Task: estimate the r²SCAN result for Ga2S3 (R-3m).
Answer: electronic part of the relative permittivity (ε_el) 8.38
Experiment gives Ga2S3 (γ, F-43m) an electronic permittivity of 5.8 (298 K, infrared reflectivity).

Q: What does r²SCAN give for cubic Pb₃Na (Pm3̄m)?
A: The flat-surface absorptance averaged over the solar spectrum is 19 %, the plasmonic FOM (−Re ε/Im ε) at 555 nm is 2.11, the reflectance (555 nm) is 84 %, the visible light transmittance of a film 10 nm thick is 21 %, the difference in %R between polarizations (λ = 555 nm) is 0 points and the second-highest principal plasma energy divided by the highest is 1.